Computed values

wurtzite AlN in P63mc, Be on Al's site next to Sc on Al's site, charge +1, spin 1, about C1 symmetry, nucleus: Al with 4 N at 1.86 to 1.89 Å, 1.89 Å from the atom with the most spin by HSE06 hybrid DFT (remark: the isotropic part lacks core polarization) => smallest-magnitude principal component of A(²⁷Al) -12.8 MHz, aluminum-27 A-tensor principal value ranked second by magnitude -14.0 MHz, largest-magnitude principal value of the ²⁷Al hyperfine tensor -14.2 MHz
fluorine-terminated m-HfO2(-111) with a F surface density of 18.3 nm⁻², reaction Hf* + 4 F* + 4 SiBr4(g) → Hf vacancy + HfBr4(g) + 4 SiFBr3(g) at a top Hf atom (originally bonded to 6 F; already out on the surface, 6.3 Å from its lattice site), on a reconstructed surface, cell area 1.31 nm² by r2SCAN+rVV10 (remark: this method missed its lab check on which materials etch; the surface has many rebuilt forms, and lower ones may exist; the surface is metastable, as it has a lower form) => overall reaction energy, normalized per atom removed 1.16 eV
second transition state in the aqueous cleavage of the Si-O bond of Si(OH)3-OB(OH)2 (a cluster model of borosilicate glass) by HF2⁻ with NH4⁺, 3 further explicit waters, etchant at 1 mol/L, its parts already together, associative path; at this point: 2 H transfers by ωB97M-V/SMD//B3LYP-D4 => Wiberg bond order between the central Si and the leaving O 0.41, charge of the central Si in Knizia's intrinsic atomic orbital scheme 1.93 e, charge of the departing O atom in the intrinsic atomic orbital basis -0.77 e
V_O near the orthorhombic HfO2(100)/amorphous SiO2 interface, 1.8 Å into the orthorhombic HfO2 from interface 2, at a site bonded to 3 Hf, Fermi level at the VBM of orthorhombic HfO2, against O2 molecules by HISS (remark: one site in one model; not checked against measurements) => E^f (q = -2) 18.84 eV
the reaction H2O* + O* → 2 OH* on Si/Ti-terminated Ti5Si3(0001) by r2SCAN+rVV10//rev-vdW-DF2 (remark: not checked against measurements; run without spin, with rev-vdW-DF2's change with spin added; the program warned about an electronic state; an adsorbed atom has sunk below the surface) => reaction energy with each species adsorbed separately -0.41 eV
amorphous mixed oxide of indium, gallium and zinc in the atomic proportions 2:1:3, Ga atom (bonded to 4 O; 3.34 Å from the defect) at an O vacancy holding one H (charge -1; as H on metal; the missing O was bonded to 1 In and 3 Zn; nearest metals In at 1.6 Å, Zn at 2.0 Å, Zn at 2.0 Å, Zn at 2.2 Å and Zn at 3.1 Å) by r2SCAN meta-GGA (remark: not checked against measurements; a learned potential made the glass; it may ionize in a larger cell; metals trap two of the electrons, and in HSE06 such forms are almost never as stable as charge +1; without the cell's charged background, about 0.2 eV higher per unit of positive charge; with the core hole its sign may differ) => initial-state gallium 1s core-electron binding energy minus its mean value in the film without defects -0.04 eV, initial-state gallium 1s core-electron binding energy minus that of the same atom without the defect -0.16 eV
CH3CHNCH3 adsorbed on the Al/Cu-terminated (001) surface of η2-CuAl, indexed with b < c < a by detailed balance with unit sticking on RPBE//rev-vdW-DF2 (remark: the same calculation in rev-vdW-DF2 missed its lab check on binding energies) => log10 k_des(200 °C) in s⁻¹ 10.7, log10 k_des(300 °C) in s⁻¹ 12.0, log10 k_des(400 °C) in s⁻¹ 12.9
amorphous In2O3, O atom (bonded to 4 In; 3.48 Å from the defect) (the lower in shift of 2 such) at an O vacancy (charge +2; the missing O was bonded to 3 In; nearest metals In at 2.2 Å, In at 2.3 Å, In at 2.4 Å, In at 3.1 Å and In at 3.2 Å) by r2SCAN meta-GGA (remark: not checked against measurements; a learned potential made the glass; without the cell's charged background, about 0.2 eV higher per unit of positive charge; with the core hole its sign may differ) => initial-state oxygen 1s core-electron binding energy minus its mean value in the film without defects 0.09 eV, initial-state oxygen 1s core-electron binding energy minus that of the same atom without the defect 0.33 eV
silicon-I, interstitial F next to a C substitutional, net spin moment: 0 μB for charge +1, 1 μB for charge 0 by HSE06 hybrid DFT (remark: one charge is never the lowest (negative U); from an extrapolated curve; such values missed their lab check) => reorganization energy in charge state 0, from the optimized geometry of charge state +1 0.10 eV, SHR in charge state 0, from the geometry of charge state +1 4.3
amorphous mixed oxide of indium, gallium and zinc in the atomic proportions 1:1:2, O atom (bonded to 2 In and 2 Zn; 3.35 Å from the defect) at interstitial H (charge +1; as a hydroxyl; nearest metals Zn at 2.4 Å, Zn at 2.6 Å, Ga at 2.6 Å, In at 2.8 Å and Ga at 2.8 Å) by r2SCAN meta-GGA (remark: not checked against measurements; a learned potential made the glass; without the cell's charged background, about 0.2 eV higher per unit of positive charge; with the core hole its sign may differ) => initial-state oxygen 1s core-electron binding energy minus its mean value in the film without defects -0.04 eV, initial-state oxygen 1s core-electron binding energy minus that of the same atom without the defect 0.26 eV
polar orthorhombic hafnium oxide in No. 29, vacant O site next to a Sc substitutional on Hf, charge +2, spin 1/2, on the O site with 3 Hf at a mean 2.10 Å, about C1 symmetry, nucleus: Sc with 6 O at 2.05 to 2.26 Å, part of the defect, 2.26 Å from the atom with the most spin by HSE06 hybrid DFT (remark: transition-metal guests' couplings missed their lab check; the electron may be partly the host's own) => ⁴⁵Sc HFC principal component Aii (smallest by absolute value) -6.93 MHz, middle-magnitude principal ⁴⁵Sc HFCC -9.44 MHz, principal ⁴⁵Sc hyperfine coupling constant (largest in magnitude) -10.0 MHz, ⁴⁵Sc hyperfine A_iso (core-polarization term) 1.04 MHz
reaction Ru(cymene)(chd)* → Ru(cyclo[C(CH(CH3)2)CHCHC(CH2)CHCH])(chd)* + H* on Ru(0001) precovered with 5.0 O per nm², 1.59 nm² cell, chd: 1,3-cyclohexadiene, cymene: p-cymene by rev-vdW-DF2 (remark: this method missed its lab check on clean surfaces' barriers) => activation barrier relative to the adsorbed reactant 0.35 eV, change in transition-state energy from the clean surface, with both energies relative to the gas 0.35 eV